| compound | case | theory | remark | stable charge state at the a-InGaZn4O7 VBM [e] | most stable charge state when E_F lies at the CBM of a-InGaZn4O7 [e] |
|---|---|---|---|---|---|
| substitutional N on an O site near the amorphous HfO2/amorphous InGaZn4O7 interface | 6.7 angstroms inside the InGaZn4O7 (amorphous) from interface 1 | TASK | one site in one model; shallow levels aren't counted; includes a wider rearrangement of the stack | 3 | -1 |
| oxygen vacancy near the a-Al2O3/a-InGaZn4O7 interface | 6.4 angstroms inside the InGaZn4O7 (amorphous) from interface 1 | HISS | one site in one model; shallow levels aren't counted; a lower structure may be missing | 2 | 0.00 |